TaTiAl₁₀ (space group R3̄) (biaxial ε∥ = -1%, (112̄0) plane) was studied in DFT (r2SCAN), where its ε⊥ (normal to the (112̄0) plane) equals 0.682 %.